First-principles data

Task: estimate the vdW-DF-C09 result for NbIr2Co (P4/mmm).
Answer: density of states within about 0.4 eV of the Fermi level 0.661 states/eV per atom

Q: What does DFT-PBEsol give for zinc incorporated on the palladium sublattice (site 3 of 4) in Pd20Te7 (#148) (1 out of 20)?
A: The density of states within about 0.4 eV of the Fermi level is 0.425 states/eV per atom.

Q: What does DFT-PBEsol give for silver incorporated on the germanium sublattice in Y5Ge3 (#193) (1 out of 12)?
A: The density of states within about 0.4 eV of the Fermi level is 0.736 states/eV per atom.

Q: What does DFT-r2SCAN give for HfMnPd6 (#194)?
A: The density of states within about 0.4 eV of the Fermi level is 0.670 states/eV per atom, the spin polarisation near the Fermi level is 3.31 % and the largest spin moment on one atom is 4.103 μB.

Task: estimate the HISS result for Sr2RuRhGe2 (#115).
Answer: density of states within about 0.4 eV of the Fermi level 0.418 states/eV per atom

Q: What does DFT-PBEsol give for Pd3PtCu4 (#229) (remark: doubtful: the average over energy may be far from the value at the Fermi level itself, and can even change the other way)?
A: The density of states within about 0.4 eV of the Fermi level is 1.160 states/eV per atom.

Task: estimate the r²SCAN+rVV10 result for nickel incorporated on the cobalt sublattice (6-fold site) in Co2Al5 (#194) (1 out of 8).
Answer: density of states within about 0.4 eV of the Fermi level 0.254 states/eV per atom

Task: estimate the r²SCAN+SOC result for In3AsSb2 (#12).
Answer: density of states within about 0.4 eV of the Fermi level 0.351 states/eV per atom

Q: What does DFT-PBEsol give for a neutral missing boron atom in NbPtB (#63) (periodic cell with 30 atoms)?
A: The density of states within about 0.4 eV of the Fermi level is 0.460 states/eV per atom.

Task: estimate the DFT-r2SCAN result for Fe14CoGe (#65).
Answer: density of states within about 0.4 eV of the Fermi level 0.546 states/eV per atom, spin polarisation near the Fermi level -40.88 % and largest spin moment on one atom 2.809 μB

Task: estimate the vdW-DF2 result for a neutral missing lanthanum atom (17-fold site) in La4NiGa3 (#25) (periodic cell with 32 atoms).
Answer: density of states within about 0.4 eV of the Fermi level 1.038 states/eV per atom

Q: What does DFT-PBEsol give for gallium incorporated on the silicon sublattice in CaMnRuSi2 (#119) (1 out of 10)?
A: The density of states within about 0.4 eV of the Fermi level is 0.552 states/eV per atom, the spin polarisation near the Fermi level is -9.02 %, the net spin moment of the cell is 11.86 μB and the largest spin moment on one atom is 2.547 μB.

Task: estimate the DFT (LDA) result for LiMgRh2Zn2 (#1).
Answer: density of states within about 0.4 eV of the Fermi level 0.398 states/eV per atom

Task: estimate the DFT-PBEsol result for Ca3GaN (#221).
Answer: density of states within about 0.4 eV of the Fermi level 0.703 states/eV per atom

Task: estimate the r²SCAN+D3(BJ) result for tantalum incorporated on the tungsten sublattice (site 2 of 2) in W2TiMoSe8 (#8) (1 out of 4).
Answer: density of states within about 0.4 eV of the Fermi level 0.424 states/eV per atom

Task: estimate the rev-vdW-DF2 result for Sb substituting for Mo (site 2 of 3) in TiMo3Se2Te6 (P3m1) (16.7% Sb).
Answer: density of states within about 0.4 eV of the Fermi level 0.371 states/eV per atom